Hf(CH3NCH2)(N(CH3)2)3 adsorbed on Si-terminated HfSi(210) (axes b < c < a) by rev-vdW-DF2 → shortest bond from adsorbate Hf to surface Si 2.82 Å, shortest bond from adsorbate Hf to surface Hf 3.39 Å, shortest bond from adsorbate C to surface Hf 2.35 Å, shortest bond from adsorbate H to surface Hf 2.21 Å, shortest bond from adsorbate N to surface Hf 2.29 Å, C-H bond length within the adsorbate 1.15 Å